DFT (LDA) gives a 2D sheet of Hf2TeSe3 (#164) (2 layers thick) (remark: doubtful) a D(E) averaged from about 0.2 eV below to about 0.2 eV above E_F of 0.119 states/eV per atom. DFT-PBE predicts that the (111) surface of L12 ScIr3 (film thickness 4.5 Å) has a D(E) averaged from about 0.2 eV below to about 0.2 eV above E_F of 1.052 states/eV per atom. DFT (LDA) predicts that the (001) surface of face-centered cubic Zr (film thickness 4.5 Å) has a D(E) averaged from about 0.2 eV below to about 0.2 eV above E_F of 1.483 states/eV per atom. DFT-r2SCAN predicts that the (110) surface of FeNiP4 (P2/m) (10.0 Å film) (remark: doubtful) has a D(E) averaged from about 0.2 eV below to about 0.2 eV above E_F of 0.221 states/eV per atom. DFT-PBEsol gives Cd3S2Se (#164) a D(E) averaged from about 0.2 eV below to about 0.2 eV above E_F of 0.168 states/eV per atom. DFT-PBEsol predicts that rutile VO2 (P42/mnm) has a D(E) averaged from about 0.2 eV below to about 0.2 eV above E_F of 0.517 states/eV per atom, a spin polarisation in the vicinity of the Fermi level of 91.00 % and a maximum local spin moment of 1.031 μ_B. LDA (VWN) gives HfN (#194) a D(E) averaged from about 0.2 eV below to about 0.2 eV above E_F of 0.273 states/eV per atom and a Fermi velocity averaged over the Fermi surface of 6.400 10⁵ m/s. DFT-PBE gives the (001) surface of TiIrSi2 (P21/m) (12.0 Å film) a D(E) averaged from about 0.2 eV below to about 0.2 eV above E_F of 0.581 states/eV per atom. DFT-PBEsol predicts that the (11-20) surface of ThAg2 (#191) (film thickness 9.6 Å) has a D(E) averaged from about 0.2 eV below to about 0.2 eV above E_F of 1.066 states/eV per atom. DFT-PBEsol predicts that the (001) surface of WGe2 (#139) (film thickness 16.4 Å) has a D(E) averaged from about 0.2 eV below to about 0.2 eV above E_F of 0.624 states/eV per atom. DFT-PBEsol gives RuFe2 (#69) a D(E) averaged from about 0.2 eV below to about 0.2 eV above E_F of 1.050 states/eV per atom, a Fermi velocity averaged over the Fermi surface of 3.310 10⁵ m/s, a spin polarisation in the vicinity of the Fermi level of 17.51 % and a maximum local spin moment of 2.635 μ_B. DFT-PBE predicts that TaNbN2 (P-6m2) has a D(E) averaged from about 0.2 eV below to about 0.2 eV above E_F of 0.070 states/eV per atom. DFT (LDA) predicts that the (010) surface of InSb (#59) (film thickness 17.5 Å) has a D(E) averaged from about 0.2 eV below to about 0.2 eV above E_F of 0.471 states/eV per atom. DFT (LDA) predicts that a (101) film of RuNiSi4 (about 13 Å thick ({111} on the underlying cubic axes), with Al for the outermost Si) has a D(E) averaged from about 0.2 eV below to about 0.2 eV above E_F of 0.429 states/eV per atom. WC gives the (001) surface of Co2NiSi6 (#71) (film thickness 11.2 Å) a D(E) averaged from about 0.2 eV below to about 0.2 eV above E_F of 0.450 states/eV per atom. DFT-PBEsol predicts that the (110) surface of PtNi3Al4 (#123) (film thickness 6.1 Å) has a D(E) averaged from about 0.2 eV below to about 0.2 eV above E_F of 0.440 states/eV per atom.